DFT results

In experiments on In2O3 (Ia-3) at ambient pressure, the band gap is 2.7 eV (300 K, indirect). Within PBEsol+D3(BJ), monoclinic indium(III) oxide (C2/m, #12) (at a pressure of 10 GPa) is found to have a calculated band gap Eg of 0.83 eV.
Rb2SiH6 (Fm-3m) (-2% biaxial strain in the (111) plane) was studied in GGA-PBEsol, where its volume equals 13.6 Å^3/atom.